TiAl3 (I4/mmm), Cr on Ti's site by optB86b-vdW on r2SCAN geometries => Cr magnetic moment 0 μ_B